Simulation summary

compound; case; functional; remark; result
Ta2O5 (amorphous, 4.7 surface OH per nm²); "surface O atom (bonded to 2 Ta, and to Hf of the adsorbate; 1.7 Å below the adsorbate-free surface's top heavy atom) beside the adsorbed product of the step O-Hf(NEtMe)3* + H2O → O-Hf(NEtMe)2(OH)* + HNEtMe (earlier: Hf(NEtMe)4 binds at O-H and loses NEtMe as HNEtMe), coverage 0.79 per nm²"; HSE06 ΔSCF on r²SCAN+rVV10 geometries; "its lab check passed, but had no case like this; one small patch, and a learned potential made the glass; the surface is metastable, as it has a lower form; the product may have lower forms"; "O 1s core ionization energy (relative to the vacuum level of the surface with no adsorbate, calibrated using one experimental peak) 535.19 eV; O 1s binding energy shift relative to the substrate peak -0.13 eV"
hydroxylated (010) face of beta-Ga2O3 bearing 5.8 terminal and 5.8 bridging OH groups per square nanometer; "surface O atom (bonded to 2 Ga, and to Ga of the adsorbate; 1.7 Å below the adsorbate-free surface's top heavy atom; one of 2 alike) beside the adsorbed product of the step O-H* + O-GaMe2* → (O)2GaMe* + CH4 (earlier: GaMe3 binds at O-H and loses Me as CH4), coverage 0.73 per nm²"; r²SCAN ΔSCF on r²SCAN+rVV10 geometries; "its lab check passed, but had no case like this; the product may have lower forms"; "O 1s core ionization energy (relative to the vacuum level of the surface with no adsorbate, calibrated using one experimental peak) 535.61 eV; O 1s binding energy shift relative to the substrate peak -0.13 eV; O 1s XPS shift due to initial-state effects, measured from the substrate's own peak -0.14 eV; final-state (screening) contribution to the O 1s binding energy shift from the substrate line 0.01 eV"
bare monoclinic-phase ZrO2 (-111) substrate; "surface O atom (bonded to 2 Zr, and to Ge of the adsorbate; 0.1 Å above the adsorbate-free surface's top heavy atom) beside reacted GeCl4 (split into Cl3Ge (on O and Zr) and Cl (on Zr)), coverage 0.75 per nm²"; PBEsol ΔSCF on r²SCAN+rVV10 geometries; "its lab check passed, but had no case like this; other products may be lower"; "O 1s core ionization energy (relative to the vacuum level of the surface with no adsorbate, calibrated using one experimental peak) 536.59 eV; O 1s binding energy shift relative to the substrate peak 1.25 eV"
hydroxylated α-Al2O3(0001), with 15.3 bridging OH per nm²; "surface O atom (bonded to H and 2 Al, and to Ga of the adsorbate; 0.1 Å above the adsorbate-free surface's top heavy atom) beside the adsorbed product of the step O-H* + O-GaMe2* → (O)2GaMe* + CH4 (earlier: GaMe3 binds at O-H and loses Me as CH4), coverage 0.73 per nm²"; HSE06 ΔSCF on r²SCAN+rVV10 geometries; "its lab check passed, but had no case like this; the product may have lower forms"; "O 1s core ionization energy (relative to the vacuum level of the surface with no adsorbate, calibrated using one experimental peak) 536.92 eV; O 1s binding energy shift relative to the substrate peak 2.76 eV"
(001) facet of monoclinic-phase HfO2, fluorinated to 7.6 bridging F per nm²; O atom (bonded to C) of intact adsorbed CO2, coverage 0.95 per nm²; PBEsol ΔSCF on r²SCAN+rVV10 geometries; "its lab check passed, but had no case like this; one of several forms of this termination; the surface is metastable, as it has a lower form; less sure, as electrons probably drifted into a level that the hole pulls down"; "O 1s core ionization energy (relative to the vacuum level of the surface with no adsorbate, calibrated using one experimental peak) 540.89 eV; O 1s binding energy shift relative to the substrate peak 4.38 eV"
clean NiSi(010) slab (Miller indices referred to the Pnma cell with b shortest); "O atom (bonded to C; O-C 1.14 Å; one of 3 alike) of intact adsorbed dicobalt hexacarbonyl tert-butylacetylene, coverage 0.44 per nm²"; RPBE ΔSCF on r²SCAN+rVV10 geometries; "its lab check passed, but had no case like this; the thin slab distorts; the surface is metastable, as it has a lower form; partly dissociated, with a bond stretched by over 18%; a bond of the surface opens; a charge-transfer final state, so the main line may lie higher"; O 1s binding energy (referenced to the Fermi level, calibrated to one measured line) 532.70 eV
TiO2(101) (anatase, clean surface); "surface O atom (bonded to 2 Ti, and to Al of the adsorbate; level with the adsorbate-free surface's top heavy atom) beside intact adsorbed AlMe2Cl, coverage 0.86 per nm²"; PBEsol ΔSCF on r²SCAN+rVV10 geometries; its lab check passed, but had no case like this; "O 1s core ionization energy (relative to the vacuum level of the surface with no adsorbate, calibrated using one experimental peak) 536.10 eV; O 1s binding energy shift relative to the substrate peak 0.43 eV"
hydroxyl-terminated hexagonal La2O3(0001) with a surface OH density of 10.0 nm⁻²; "surface O atom (bonded to H and 2 La; donating an H bond to O; 0.1 Å above the adsorbate-free surface's top heavy atom) beside the adsorbed product of the step O-Zr(NEtMe)3* + H2O → O-Zr(NEtMe)2(OH)* + HNEtMe (earlier: Zr(NEtMe)4 binds at O-H and loses NEtMe as HNEtMe), coverage 0.83 per nm²"; r²SCAN ΔSCF on r²SCAN+rVV10 geometries; "its lab check passed, but had no case like this; one of several forms of this termination; the surface is metastable, as it has a lower form; the product may have lower forms; a little less sure, as it converged slowly"; O 1s core ionization energy (relative to the vacuum level of the surface with no adsorbate, calibrated using one experimental peak) 533.47 eV
AlN(10-10) with one OH on each surface Al atom and one H on each surface N atom; "surface O atom (bonded to Al, and to In of the adsorbate; accepting an H bond from N, accepting an H bond from O; level with the adsorbate-free surface's top heavy atom) beside the adsorbed product of the step O-H* + InMe3 → O-InMe2* + CH4, coverage 1.08 per nm²"; HSE06 ΔSCF on r²SCAN+rVV10 geometries; "its lab check passed, but had no case like this; the surface is metastable, as it has a lower form; the product may have lower forms"; O 1s core ionization energy (relative to the vacuum level of the surface with no adsorbate, calibrated using one experimental peak) 534.03 eV
α-cristobalite SiO2(101) with 4.9 single silanols per nm²; "surface O atom (bonded to H and Si, and to Al of the adsorbate; level with the adsorbate-free surface's top heavy atom) beside the adsorbed product of the step O-AlEt2* → O-Al(CH2CH2)* + C2H6 (earlier: AlEt3 monomer binds at O-H and loses Et as C2H6), coverage 0.61 per nm²"; HSE06 ΔSCF on r²SCAN+rVV10 geometries; "its lab check passed, but had no case like this; the product may have lower forms"; "O 1s core ionization energy (relative to the vacuum level of the surface with no adsorbate, calibrated using one experimental peak) 540.31 eV; O 1s binding energy shift relative to the substrate peak 2.36 eV"
bixbyite (Ia-3) In2O3 with a hydroxylated (111) face carrying bridging OH at an areal density of 3.4 nm⁻²; "O atom (in C9H21O3Ti; bonded to C and Ti, and to In of the surface; one of 2 alike) of the adsorbed product of the step O-H* + Ti(OiPr)4 → O-Ti(OiPr)3* + iPrOH, coverage 0.56 per nm²"; r²SCAN ΔSCF on r²SCAN+rVV10 geometries; "its lab check passed, but had no case like this; the product may have lower forms"; "O 1s core ionization energy (relative to the vacuum level of the surface with no adsorbate, calibrated using one experimental peak) 535.82 eV; O 1s binding energy shift relative to the substrate peak 1.95 eV; O 1s XPS shift due to initial-state effects, measured from the substrate's own peak 1.21 eV; final-state (screening) contribution to the O 1s binding energy shift from the substrate line 0.74 eV"
bare W(110); "O atom (in C4H10O2P; bonded to P, and to W of the surface; accepting an H bond from O) of reacted BuPO3H2 (split into C4H10O2P (on W) and OH (on W)), coverage 0.67 per nm²"; r²SCAN ΔSCF on r²SCAN+rVV10 geometries; "its lab check passed, but had no case like this; other products may be lower"; O 1s binding energy (referenced to the Fermi level, calibrated to one measured line) 530.93 eV
monoclinic HfO2(001) between TaN(001) electrodes; "O atom (bonded to 2 Hf at 2.00 to 2.20 Å and 1 Ta at 2.02 Å; 3.7 Å from the defect's centre; 1.8 Å into the monoclinic HfO2(001) from the electrode's outer plane) at Al on Hf's site (3.2 Å into the monoclinic HfO2(001) from the electrode's outer plane) in a stack"; LAK ΔSCF on r²SCAN geometries; "atoms' shifts narrowly missed their lab check; one small model of the interface; the stack has a lower, rebuilt form; includes a wider rearrangement of the stack; atoms move off their sites; the oxide's binding energies are probably too high"; O 1s BE (vs. E_F, calibrated to one measured line) 531.05 eV
amorphous Al2O3 sandwiched between W(110) electrodes with 6.2 additional O atoms/nm²; "added O atom (bonded to 3 W at 2.06 to 2.17 Å and 1 Al at 2.17 Å; 1.4 Å outside the electrode's outer plane) at interstitial O (1.4 Å outside the electrode's outer plane) in a stack"; r²SCAN ΔSCF; "atoms' shifts narrowly missed their lab check; one small model of the interface; the stack has a lower, rebuilt form; the oxide's binding energies are probably too high"; O 1s BE (vs. E_F, calibrated to one measured line) 530.72 eV
(0001) face of wurtzite-structure ZnO after hydroxylation, carrying 5.6 OH bridges per nm²; O atom (bonded to C, and to 2 Zn of the surface) of intact adsorbed hexafluoroacetylacetone (enol), coverage 0.92 per nm²; HSE06 ΔSCF on r²SCAN+rVV10 geometries; "its lab check passed, but had no case like this; the slab has an unscreened polarization field; the slab's own field lowers the top's lines by roughly 0.2 eV against the substrate's; a bond of the surface opens"; "O 1s core ionization energy (relative to the vacuum level of the surface with no adsorbate, calibrated using one experimental peak) 534.39 eV; O 1s binding energy shift relative to the substrate peak 1.28 eV"
amorphous SiO2 between Ru(0001) electrodes with 1.1 more O per nm²; "O atom (bonded to 1 Si at 1.62 Å and 1 Ru at 1.98 Å with an angle of 117°; 3.2 Å from the defect's centre; 1.9 Å into the amorphous SiO2 from the electrode's outer plane) at Si on Ru's site (in the electrode's outer plane) in a stack"; r²SCAN ΔSCF; "atoms' shifts narrowly missed their lab check; one small model of the interface; the oxide's binding energies are probably too high"; O 1s BE (vs. E_F, calibrated to one measured line) 529.45 eV
Ru(0001)-(1×1)-H with H in all fcc hollows; "O atom (in C8H21HfO4; bonded to C and Hf; O-C 1.41 Å, O-Hf 1.94 Å; one of 2 alike) of reacted Hf(OEt)4 (turned into C8H21HfO4 (with H from the slab, on Ru)), coverage 0.63 per nm²"; r²SCAN ΔSCF on r²SCAN+rVV10 geometries; "its lab check passed, but had no case like this; other products may be lower"; O 1s binding energy (referenced to the Fermi level, calibrated to one measured line) 530.67 eV
bixbyite (Ia-3) Y2O3 with a hydroxylated (111) face carrying bridging OH at an areal density of 3.1 nm⁻²; "surface O atom (bonded to H and Y, and to Al of the adsorbate; 1.0 Å above the adsorbate-free surface's top heavy atom) beside the adsorbed product of the step O-H* + AlMe3 → O-AlMe2* + CH4, coverage 0.52 per nm²"; r²SCAN ΔSCF on r²SCAN+rVV10 geometries; "its lab check passed, but had no case like this; the product may have lower forms"; "O 1s core ionization energy (relative to the vacuum level of the surface with no adsorbate, calibrated using one experimental peak) 536.04 eV; O 1s binding energy shift relative to the substrate peak 3.15 eV; O 1s XPS shift due to initial-state effects, measured from the substrate's own peak 1.43 eV; final-state (screening) contribution to the O 1s binding energy shift from the substrate line 1.72 eV"
clean (10-10) surface of GaN; "O atom (in HO2; bonded to H and O, and to Ga of the surface; donating an H bond to N) of reacted H2O2 (split into HO2 (on Ga) and H (on N)), coverage 1.01 per nm²"; r²SCAN ΔSCF on r²SCAN+rVV10 geometries; "its lab check passed, but had no case like this; other products may be lower; less sure, as electrons probably drifted into a level that the hole pulls down"; O 1s core ionization energy (relative to the vacuum level of the surface with no adsorbate, calibrated using one experimental peak) 538.65 eV
bare β-Si3N4(0001); "O atom (bonded to C; O-C 1.16 Å) of intact adsorbed dicobalt hexacarbonyl tert-butylacetylene, coverage 0.67 per nm²"; r²SCAN ΔSCF on r²SCAN+rVV10 geometries; "its lab check passed, but had no case like this; the surface is metastable, as it has a lower form; partly dissociated, with a bond stretched by over 18%; at best metastable, as a reacted form is lower; a bond of the surface opens"; O 1s core ionization energy (relative to the vacuum level of the surface with no adsorbate, calibrated using one experimental peak) 537.69 eV
InGaZnO4 (amorphous, 6.9 surface OH per nm²); "surface O atom (bonded to H and In, and to Al of the adsorbate; level with the adsorbate-free surface's top heavy atom) beside the adsorbed product of the step O-H* + O-AlEt2* → (O)2AlEt* + C2H6 (earlier: AlEt3 monomer binds at O-H and loses Et as C2H6), coverage 0.86 per nm²"; HSE06 ΔSCF on r²SCAN+rVV10 geometries; "its lab check passed, but had no case like this; one small patch, and a learned potential made the glass; the surface is metastable, as it has a lower form; the product may have lower forms"; "O 1s core ionization energy (relative to the vacuum level of the surface with no adsorbate, calibrated using one experimental peak) 536.73 eV; O 1s binding energy shift relative to the substrate peak 2.19 eV"